Bi1 Ca1 Hf1 O6 Sr1 in Cm, No. 8 by r2SCAN -> Ca–neighbour distance averaged over the 5 closest atoms 2.418 Å, Sr–neighbour distance averaged over the 5 closest atoms 2.565 Å
Bi1 Ca2 Hf1 O6 in C2/m, No. 12 by r2SCAN -> Ca–neighbour distance averaged over the 5 closest atoms 2.403 Å